Calculated properties

Ho2O3 (space group P-3m1), (0001) surface, 11.5 Å film
functional: GGA-PBEsol
remark: not the ground state
average nearest-neighbor distance ⟨d$_{NN}$⟩: 2.255 Å
film thickness t from the outermost nuclear positions: 9.906 Å
smallest interatomic separation: 2.182 Å

tetragonal SnHg$_3$Se$_4$ (space group #121), In atom occupying a Sn lattice site (In$_\text{Sn}$), 1/4 substitution
functional: GGA-PBEsol
substitutional energy: -0.54 eV

monoclinic Hf$_2$Au$_8$Zn (space group #12)
functional: LDA
mean density of states in a window of roughly ±0.4 eV centred on E$_F$: 0.320 states/eV per atom

monoclinic CsCo$_3$O$_6$ (space group #12)
functional: r²SCAN
volume: 14.3 Å³/atom